Simulation summary

We ran rev-vdW-DF2 on SiCl$_{2}$I* → SiCl$_{2}$* + I* on Co/Si-terminated CoSi$_{2}$(110) and found that its transition-state Si–I bond length for the bond being broken is 3.42 angstrom, its rigid-slab imaginary frequency at the first-order saddle point, given as a positive number is 7 cm^-1, its net QTAIM charge on the adsorbate in the transition state is -0.11 e and its ZPE(TS) − ZPE(reactant state) is -0.01 eV.